Simulation summary

| Compound | Space group | Functional | Energy spacing of the two uppermost valence bands [eV] |
|---|---|---|---|
| Ba3CeHf2O9 | P-3m1 | DFT (r2SCAN) | 0.00 |
| Zn2(BO3)Br | R-3c | DFT (r2SCAN) | 0.00 |
| K2BaPbF8 | P2/m | DFT (r2SCAN) | 0.01 |
| Ag2GeTeO6 | R3 | DFT (r2SCAN) | 0.00 |
| RaPdO3 | P6_3/mmc | DFT (r2SCAN) | 0.00 |
| Ti(SeO3)2 | P2_1/c | DFT (r2SCAN) | 0.00 |
| LiAg2InCl6 | R3 | DFT (r2SCAN) | 0.00 |
| BaAuH2 | P2_1/c | DFT (r2SCAN) | 0.51 |
| C17H18O3S | P-1 | r2SCAN+rVV10 | 0.00 |
| Rb5AgAs2 | P6_3/mmc | r2SCAN+rVV10 | 0.00 |
| KSrBr3 | R-3 | r2SCAN+rVV10 | 0.00 |
| C14H10ClNO6 | P-1 | r2SCAN+rVV10 | 0.00 |
| BGGS | C2/c | r2SCAN+rVV10 | 0.33 |
| C11H18O4 | P2_1 | r2SCAN+rVV10 | 0.00 |
| ordered Rb0.25K0.75F | Cmmm | DFT (r2SCAN) | 0.00 |
| C13H16O3 | P2_1 | r2SCAN+rVV10 | 0.00 |